Computed values

a single Ru adatom on Ir(100) was studied in r2SCAN+rVV10, where its shortest interatomic distance to Ir at the equilibrium adsorption site (lowest in energy) equals 2.53 Å, its adsorption height at the most stable site, measured from the clean surface's topmost atom equals 1.67 Å, its Bader charge q in the most favorable site equals 0.32 e and its Hirshfeld spin moment (absolute value) of the adsorbed atom at its global-minimum adsorption site equals 2.01 μ_B.

a single Cu adatom on one layer of pseudomorphic Ir on Rh(111) was studied in PBEsol (remark: the added element's arrangement is assumed), where its minimum adatom–Ir distance at the TS of the lowest-barrier hop equals 2.41 Å, its transition-state height above the clean surface's topmost atom, for the lowest-barrier hop equals 1.97 Å, its Bader charge at the saddle point of the lowest-barrier hop equals 0.29 e and its abs(μ_spin) on the adatom (Hirshfeld, easiest-hop saddle) equals 0.00 μ_B.

Within r2SCAN+rVV10, an isolated Cu adatom on 2 ML of pseudomorphic Ir on Ru(0001) (remark: the program warned about an electronic state; the added element's arrangement is assumed) is found to have a minimum adatom–Ir distance at the TS of the lowest-barrier hop of 2.41 Å, a transition-state height above the clean surface's topmost atom, for the lowest-barrier hop of 1.95 Å, a Bader charge at the saddle point of the lowest-barrier hop of 0.32 e and an abs(μ_spin) on the adatom (Hirshfeld, easiest-hop saddle) of 0.00 μ_B.

a Cu adatom on a pseudomorphic monolayer of Ir on Cu(111) was studied in r2SCAN+rVV10 (remark: the program warned about an electronic state; the added element's arrangement is assumed), where its minimum adatom–Ir distance at the TS of the lowest-barrier hop equals 2.50 Å, its transition-state height above the clean surface's topmost atom, for the lowest-barrier hop equals 2.07 Å, its Bader charge at the saddle point of the lowest-barrier hop equals 0.35 e and its abs(μ_spin) on the adatom (Hirshfeld, easiest-hop saddle) equals 0.00 μ_B.